Computed values

Q: What does HSE06 hybrid DFT give for Ca3LaMn4O12 (space group Pm)?
A: The calculated band gap is 0.00 eV.

Task: estimate the HSE06 hybrid DFT result for Ba8 Cu12 La4 O27 (space group C2/m).
Answer: calculated band gap 0.00 eV

Task: estimate the r2SCAN meta-GGA result for Cu2 Ga4 Pd3 (space group C2/m).
Answer: calculated band gap 0.00 eV

Task: estimate the HSE06 hybrid DFT result for Ag1 Br6 Ti1 Tl1 (space group P312).
Answer: calculated band gap 1.63 eV

Q: What does HSE06 hybrid DFT give for Cu3 O2 Se2 Sr2 (space group I4/mmm)?
A: The calculated band gap is 0.88 eV.

Q: What does HSE06 hybrid DFT give for C₁₁H₁₃BrN₂O₂S₂ (space group P1̄)?
A: The calculated band gap is 2.94 eV.

Q: What does r2SCAN meta-GGA give for In2 Ni8 Se1 (space group P4/mmm)?
A: The calculated band gap is 0.00 eV.

Q: What does r2SCAN meta-GGA give for Co1 Sc1 Sn1 (space group P4/nmm)?
A: The calculated band gap is 0.00 eV.

Task: estimate the HSE06 hybrid DFT result for Mo1 S2 Se2 V1 (space group P6̄m2).
Answer: calculated band gap 0.00 eV

Q: What does HSE06 hybrid DFT give for Cs2ZnBr4 (space group Pnma)?
A: The calculated band gap is 5.16 eV.

Task: estimate the HSE06 hybrid DFT result for Ba1 O8 Th1 V2 (space group P3̄m1).
Answer: calculated band gap 5.16 eV

Q: What does HSE06 hybrid DFT give for SrPbBr2F2 (space group P4mm)?
A: The calculated band gap is 4.32 eV.

Task: estimate the r2SCAN+rVV10 result for Ca1 Cl6 Cs1 Sm1 (space group P3̄1c) (remark: 4f levels left out).
Answer: calculated band gap 5.90 eV

Task: estimate the HSE06 hybrid DFT result for Bi1 Mn1 O6 Pt1 (space group P4₂nm).
Answer: calculated band gap 0.45 eV

Q: What does r2SCAN+U give for SrUF6 (space group Fm-3m)?
A: The calculated band gap is 2.22 eV.

Task: estimate the GW (G0W0 from r2SCAN) result for barium hexafluorostannate (space group R3̄).
Answer: calculated band gap 10.06 eV

Task: estimate the HSE06 hybrid DFT result for N3 Pu1 U2 (space group Immm).
Answer: calculated band gap 0.00 eV

Task: estimate the r2SCAN+rVV10 result for Ge1 Se1 Te3 Zr1 (space group Cmc2₁).
Answer: calculated band gap 0.35 eV

Q: What does HSE06 hybrid DFT give for Fe1 Ni1 (space group P4/nmm)?
A: The calculated band gap is 0.00 eV.

Q: What does HSE06 hybrid DFT give for C₈H₁₀BLiO₁₀ (space group P1̄)?
A: The calculated band gap is 4.57 eV.

Q: What does r2SCAN meta-GGA give for Hg1 S4 Sc2 (space group Fd3̄m)?
A: The calculated band gap is 0.54 eV.

Task: estimate the r2SCAN+rVV10 result for Ce1 Cs2 Ni3 S6 (space group Fmmm).
Answer: calculated band gap 0.68 eV

Q: What does HSE06 hybrid DFT give for YMn4S8 (space group R-3m)?
A: The calculated band gap is 0.00 eV.

Task: estimate the HSE06 hybrid DFT result for Cd2 Cs2 F7 Tl1 (space group I4/mmm).
Answer: calculated band gap 5.75 eV